Simulation summary

Al₆P₂As₃Sb (P3m1), tin-on-arsenic substitution (site 3 of 3), 1 in 9
functional: HSE06
calculated widest gap near the Fermi level: 0.849 eV
calculated gap between filled and empty levels: 0.000 eV

InSc₃N₄ (Pmmn), tin-on-scandium substitution (site 2 of 3), 1 in 12
functional: SG4
calculated widest gap near the Fermi level: 0.579 eV
calculated gap between filled and empty levels: 0.000 eV